{"formula": "elementary step *NH2 + *O → *NH + *OH on the Si-terminated RhSi(011) surface (MnP structure, b < a < c)", "xc": "RPBE//rev-vdW-DF2", "reaction barrier referenced to the separately adsorbed reactants [eV]": 0.23}
{"formula": "vapor-phase conversion of SiH3N(CH3)2 and OH into SiH2N(CH3)2 and H2O by an abstraction mechanism", "xc": "transition-state theory with Eckart tunneling on CCSD(T)//ωB97X-D3(BJ)", "remark": "this method's rates of abstraction were about tenfold off measurements; overstated, as the saddle lies below the reactants", "log10 rate constant (cm3 molecule-1 s-1, 100 °C, high-P limit)": -12.9, "log10 rate constant (cm3 molecule-1 s-1, 200 °C, high-P limit)": -12.8, "log10 rate constant (cm3 molecule-1 s-1, 300 °C, high-P limit)": -12.7, "log10 rate constant (cm3 molecule-1 s-1, 400 °C, high-P limit)": -12.6}
{"formula": "fluorinated Y2O3(111) surface of the bixbyite phase at a F coverage of 3.1 nm⁻²", "case": "reaction Y* + 3 F* + Hhfac(g) → Y vacancy + YF2(hfac)(g) + HF(g) at a top Y atom (originally bonded to 3 O and 3 F), simulation cell with a 1.94 nm² cross-section parallel to the surface", "xc": "RPBE//r2SCAN+rVV10", "remark": "r2SCAN+rVV10 missed its lab check on which materials etch", "ΔE_overall per atom removed [eV]": 5.50}
{"formula": "product complex of the gas-phase reaction Si(CH3)3(N(CH3)2) + Si(NH2)(OSiH3)3 → Si(CH3)3(NHSi(OSiH3)3) + HN(CH3)2", "case": "singlet; second reactant: a molecular model of an amino group on oxide; surface modeled: silicon oxynitride", "xc": "ωB97X-D3(BJ)", "relative entropy at 298 K and 1 bar (vs. separated reactants) [J/(mol K)]": -192.9, "overall charge on the first reactant's atoms by Hirshfeld (stockholder) partitioning [e]": 0.14}
{"formula": "epitaxial In0.5Ga0.5As/InP(001) stack with In0.5Ga0.5As strained to the in-plane lattice constant of InP", "case": "interface index 2", "xc": "HSE06", "remark": "the alloy is an ordered stand-in; this method missed its lab check", "valence band offset (VBM of In0.5Ga0.5As less that of InP) [eV]": 0.46}
{"formula": "a rearranged form of amorphous Al2O3 with OH, after adsorbing 5.4 HF per nm²", "case": "1.11 nm² cell", "xc": "r2SCAN+rVV10", "remark": "a rebuilt layer, which a real surface needn't reach; from a provisional projection; one patch of a glass that a learned potential made", "mean F-Al ICOHP for added F bonded to 1 Al [eV]": -6.33, "ICOBI bond index of the F–Al bonds, averaged over added F with Al coordination number 1": 0.47}
{"formula": "gaseous AsH2(NCO)⁺", "case": "doublet, cation of: (isocyanato)arsine", "xc": "ωB97X-D3(BJ)", "center–ligand internuclear distance R(As–H) [Å]": 1.506, "arsenic–nitrogen distance [Å]": 1.746, "hydrogen–arsenic–hydrogen angle [°]": 110, "minimum bond angle θ(H–As–N) [°]": 104, "largest H–As–N bond angle [°]": 109}
{"formula": "Cd_In point defect in suspended monolayer InSe", "xc": "dielectric-dependent range-separated hybrid r2SCAN", "remark": "such values missed their lab check", "(0/1+) charge transition level above the VBM [eV]": 0.95, "donor ionization energy (0/1+) [eV]": 2.23, "charge-state transition energy E(+1/0) on the absolute vacuum scale [eV]": -5.99, "acceptor ionization energy (1−/0) [eV]": 1.45, "(1−/0) charge transition level below the CBM [eV]": 1.73, "charge-state transition energy E(0/-1) on the absolute vacuum scale [eV]": -5.50}
{"formula": "silicon-I", "case": "substitutional iron atom, charge +1, spin 3/2, about Cs symmetry, nucleus: Si with 4 Si at 2.36 to 2.38 Å, 3.8 Å from the atom with the most spin, mean of 2 alike", "xc": "HSE06", "remark": "not fully relaxed; may be spin-contaminated; not a gapped ground state in this method; sensitive to the k-mesh; the isotropic part lacks core polarization", "Fermi-contact hyperfine coupling a for silicon-29 [MHz]": -2.78, "anisotropic part b of the silicon-29 hyperfine interaction (where A∥ = a + 2b) [MHz]": 0.69}
{"formula": "gas-phase reaction Fe(dmap)3 + H2O → Fe(OH)(dmap)2 + Hdmap", "case": "dmap: 1-dimethylamino-2-propoxo", "xc": "ωB97M-V//PBE0-D3(BJ)", "remark": "not checked against measurements", "ΔH_rxn at 298 K [kJ mol⁻¹]": 11.4, "ΔrG (298 K, 1 bar) [kJ mol⁻¹]": -5, "ΔrG (500 K, 1 bar) [kJ mol⁻¹]": -18, "ΔrG (700 K, 1 bar) [kJ mol⁻¹]": -32}
{"formula": "GaAs (F-43m) with 6.25% of the As atoms replaced by Se (1.4×10²¹ cm⁻³)", "case": "neutral dopants arranged periodically, fixed undoped r2SCAN cell, without spin-orbit interaction", "xc": "LAK on r2SCAN geometries", "remark": "the same calculation in HSE06 missed its lab check; the sampled k-points may miss some valleys", "electron conductivity effective mass [m₀]": 0.255, "unscreened plasma frequency [eV]": 2.72}
{"formula": "amorphous InGaZnO4", "case": "O atom (bonded to 2 In and 1 Zn; to 2 In and 2 Zn without the defect; 2.70 Å from the defect) at an O vacancy holding one H (charge -1; as H on metal; the missing O was bonded to 1 In, 1 Ga and 2 Zn; nearest metals Zn at 1.9 Å, Zn at 2.1 Å, In at 2.7 Å, Ga at 2.7 Å and Zn at 3.1 Å)", "xc": "LAK on r2SCAN geometries", "remark": "such values missed their lab check; a learned potential made the glass; metals trap two of the electrons, and in HSE06 such forms are almost never as stable as charge +1", "electric quadrupole coupling constant C_Q of the O-17 nucleus [MHz]": 4.02}
{"formula": "Ru(0001)-p(2×2)-O (θ = 1/4, hcp sites)", "case": "surface Ru atom (bonded to 9 Ru, and to Cl and Ti of the adsorbate; 1.2 Å below the adsorbate-free surface's top heavy atom) beside intact adsorbed TiCl4, coverage 0.99 × 10¹⁴ cm⁻²", "xc": "r2SCAN on r2SCAN+rVV10 geometries", "remark": "partly dissociated, with a bond stretched by over 18%; at best metastable, as a reacted form is lower; a bond of the surface opens", "initial-state Bader charge of Ru (no core hole) [e]": -0.01, "final-state Bader charge of Ru, including the core-hole charge [e]": -0.28}
{"formula": "reaction of the SnO2 model cluster Sn(OH)3-OSn(OH)3 with HF2⁻ and NH4⁺ in water that breaks the Sn–O bond", "case": "reactants plus 3 explicit H2O, preformed etchant complex conc. 1 M, incoming group attaches to the metal first", "xc": "ωB97M-V/SMD//B3LYP-D4", "remark": "this method missed its lab check; the metal has fewer neighbors than in many solids, so may react far more easily than its film; the metal may hold too few waters; ωB97M-V's barriers on metals are below measured ones; forms with a further bridge, which can be much lower, were left out", "activation free energy at 25 °C (largest rise from the reactants or any earlier minimum) [kJ mol⁻¹]": 54.2, "log10 of the pseudo-first-order Eyring rate constant per bond in s⁻¹ at 25 °C and 1 mol/L preassociated etchant": 3.3}
{"formula": "α-cristobalite SiO2(101) with 4.9 Q³ silanols/nm²", "case": "N atom (in C6H16NSi; bonded to 2 C and Si; accepting an H bond from O) of the adsorbed product of the step O-H* + SiMe3(NEt2) → O-SiMe2(NEt2)* + CH4, coverage 0.61 × 10¹⁴ cm⁻²", "xc": "HSE06 ΔSCF on r2SCAN+rVV10 geometries", "remark": "its lab check passed, but had no case like this; the product may have lower forms", "N 1s binding energy (referenced to the vacuum level of the adsorbate-free surface, calibrated to one measured line) [eV]": 404.27}
{"formula": "reaction Mo(PhEt)2* → Mo(cyclo[C(CHCH3)CHCHCHCHCH])(PhEt)* + H* on Mo(110) precovered with 1.1 PhEt per nm²", "case": "1.75 nm² cell, PhEt: ethylbenzene", "xc": "optB88-vdW//rev-vdW-DF2", "remark": "the same calculation in rev-vdW-DF2 missed its lab check on clean surfaces' barriers; any barrier to entering the layer is left out", "saddle-point energy with respect to the gaseous reactant [eV]": -1.52}
{"formula": "electron-induced loss of a singly charged iodine cation from gas-phase YI2(OH) leaving neutral YI(OH) and 2 free electrons", "xc": "r2SCAN-D4//ωB97X-D3(BJ)", "remark": "not checked against measurements; includes a large, rough spin-orbit shift", "minimum energy thermochemically required for the reaction at 0 K [eV]": 14.30}
{"formula": "F_O in amorphous In-Ga-Zn-O (In:Ga:Zn = 3:2:1)", "case": "O position with first-shell Ga at 1.88, 1.89 Å and In at 2.25, 2.29 Å in the undefected host, EF at the CB minimum, (1/2)F2 and (1/2)O2 as energy references", "xc": "DD-PBE0", "remark": "a learned potential made the glass; not checked against measurements; one site in one model; includes a lasting rearrangement of the glass", "formation energy in charge state -1 [eV]": 0.45}
{"formula": "fcc copper", "case": "interstitial boron, most stable configuration on the diffusion path", "xc": "RPBE", "remark": "the same calculation in PBEsol missed its lab check", "defect relaxation volume [Å^3]": 10.3}
{"formula": "gas-phase reaction ScCl3(NCMe) → ScCl3 + MeCN", "case": "NCMe: acetonitrile", "xc": "ωB97M-V//PBE0-D3(BJ)", "remark": "not checked against measurements", "ΔH_diss(298 K) of the bond [kJ mol⁻¹]": 130.6, "ΔrG (298 K, 1 bar) [kJ mol⁻¹]": 90, "ΔrG (500 K, 1 bar) [kJ mol⁻¹]": 61, "ΔrG (700 K, 1 bar) [kJ mol⁻¹]": 31}
{"formula": "otherwise H-covered Ge(001)-2×1, strained by −3.0% in its plane", "case": "reaction Cl* + H* → HCl(g) (recombinative desorption) with one atom from each of two neighbouring top atoms that aren't dimerised (GeH-Cl and GeH-H), 2.41 nm² cell", "xc": "HSE06-D3(BJ)//r2SCAN+rVV10 with a ωB97M-V cluster correction", "remark": "r2SCAN+rVV10 missed its lab check on barriers; a lower path may exist", "activation energy [eV]": 2.25, "reverse activation barrier measured from the adsorbed final state [eV]": 1.85}
{"formula": "near-interfacial H_i defect in the SiO2-on-Si(001) structure (model #3)", "case": "5.6 Å into the amorphous SiO2 from interface 1, bonded to 1 O at charge +1, bonded to 1 Si at charge -1, Fermi level at the VBM of Si, against H2 molecules", "xc": "r²SCAN", "remark": "one site in one model; not checked against measurements", "defect formation energy in charge state +1 [eV]": 1.14}
{"formula": "aqueous-phase [Cu(C2H8N2)2]+", "case": "tetrahedral, singlet, ligand bound by 4 amine N; ligand, in any protonation state: ethylenediamine", "xc": "B3LYP-D4/C-PCM with 12 explicit outer waters", "average Cu–N(amine) bond length [Å]": 2.135, "nHB donated to outer-shell waters": 2, "total number of HBs accepted from the outer solvating waters": 0.00}
{"formula": "palladium triphosphide", "sg": "Im-3, cubic", "case": "relaxed using the r2SCAN functional", "xc": "HSE06 + Boltzmann transport with a constant mean free path", "remark": "not checked against measurements", "orbital MR (B ⊥ I, Bλ = 100 T nm, three-axis average) [%]": 3.6, "orbital MR (B ⊥ I, Bλ = 1000 T nm, three-axis average) [%]": 77, "longitudinal orbital MR ratio [ρ(B) − ρ(0)]/ρ(0) at Bℓ = 100 T nm, three-axis mean [%]": 2.2, "longitudinal orbital MR ratio [ρ(B) − ρ(0)]/ρ(0) at Bℓ = 1000 T nm, three-axis mean [%]": 33}
{"formula": "non-crystalline TiO2", "case": "reaction Ti-O + NH3 → Ti-NH2 + H-O of one molecule with one Ti-O bond, one bond chosen for a low-lying TS, d(Ti–O) = 1.92 Å, ∠Ti–O–Ti = 105° and 114° from this bond, 5 O on the attacked Ti, 3 Ti on the leaving O", "xc": "transition-state theory on r2SCAN+rVV10", "remark": "not checked against measurements; a learned potential made the glass; other bonds change too; the search is unsure in glasses with a metal; includes the molecule's move from another atom, where it may react more easily; the attacked bond doesn't fully break; no tunnelling or back reaction", "log10 rate coefficient (s⁻¹, molecule already at the bond, 400 °C)": 4.7, "log10 rate coefficient (s⁻¹, molecule already at the bond, 900 °C)": 8.2}
{"formula": "electron-induced loss of a singly charged chlorine cation from gas-phase YCl2 leaving neutral YCl and 2 free electrons", "xc": "CCSD(T)//ωB97X-D3(BJ)", "remark": "not checked against measurements", "minimum energy thermochemically required for the reaction at 0 K [eV]": 17.69}
{"formula": "ZrSi2", "sg": "Cmcm", "case": "Co on Si's site, the 4c Si site whose nearest neighbor is Si at 2.60 Å", "xc": "RPBE", "remark": "not checked against measurements; it's magnetic in only some functionals", "relative formation energy of Co (most stable site = 0) under extreme Zr-rich conditions, at which a native defect forms at no energy cost [eV]": 0.04, "relative formation energy of Co (most stable site = 0) under extreme Si-rich conditions, at which a native defect forms at no energy cost [eV]": 1.82, "relative formation energy of Co (most stable site = 0) at chemical potentials midway between the two limits [eV]": 0.04}
{"formula": "monoclinic HfO2, space group P21/c, doped with scandium (6.25% of cation sites) and containing 1.56% compensating oxygen vacancies", "case": "epitaxial constraint: polar phase (001), biaxial strain -3%, orientation of lowest energy for this phase, 1 SQS, Hf30Sc2O63", "xc": "r²SCAN", "remark": "not checked against measurements", "min(apc, bpc, cpc) [Å]": 4.879, "intermediate pseudocubic lattice parameter [Å]": 5.083, "pseudocubic long-axis length [Å]": 5.410}
{"formula": "bare (110) face of tungsten", "case": "reaction [C3H8N]* + HfCp(NMe2)3 → NMe2* + [C3H8N]Hf(C5H5)(NMe2)2* (HfCp(NMe2)3 = (cyclopentadienyl)tris(dimethylamido)hafnium) at a full inhibitor layer of trimethylamine (bound by NMe3 → C3H8N* + ½ H2; 3.4 per nm²), less one molecule per cell,, cell footprint 1.48 nm²", "xc": "r2SCAN+rVV10", "remark": "not checked against measurements; a product has no bond to the surface, and might desorb", "energy of the adsorbed products relative to the separated reactants [eV]": 0.12}
{"formula": "layer of oxygen (15.5 atoms/nm²) sandwiched between two (110) surfaces of C11b-type MoSi2", "case": "sequence from the lowest layer up, close-packed atomic rows parallel to each other", "xc": "r²SCAN", "remark": "this method missed its lab check; an idealized interface; the parted faces rebuild; a lower structure may exist", "minimum work of separation [J m-2]": 0.39}
{"formula": "amorphous In-Ga-Zn oxide (In:Ga:Zn = 1:3:2)", "case": "O atom (bonded to 2 Ga and 1 Zn; 3.79 Å from the defect) at interstitial H (charge -1; as a hydroxyl; nearest metals Zn at 2.4 Å, Zn at 2.5 Å, Zn at 2.8 Å, In at 2.9 Å and Ga at 2.9 Å)", "xc": "r²SCAN", "remark": "not checked against measurements; a learned potential made the glass; metals trap two of the electrons, and in HSE06 such forms are almost never as stable as charge +1; without the cell's charged background, about 0.2 eV higher per unit of positive charge; with the core hole its sign may differ", "O 1s binding energy shift in the initial-state approximation, relative to the O mean in the pristine film [eV]": -0.42, "O 1s binding energy shift without final-state effects, relative to the same atom in the absence of the defect [eV]": 0.02}
{"formula": "fluorine adatom on the (111) surface of rhodium", "xc": "r2SCAN+rVV10//rev-vdW-DF2", "remark": "the same calculation in rev-vdW-DF2 missed its lab check on binding energies; the slab's lower magnetic state isn't used", "adsorption free energy in the harmonic approximation at 200 °C and 10 Pa [eV]": -2.77, "adsorption free energy in the harmonic approximation at 300 °C and 10 Pa [eV]": -2.57, "adsorption free energy in the harmonic approximation at 400 °C and 10 Pa [eV]": -2.37}